First-principles data

* (11-20)-oriented rhombohedral Y₄CdAs₄S surface [R3m], 9.0 Å film: LDA conduction band minimum below the vacuum level 3.62 eV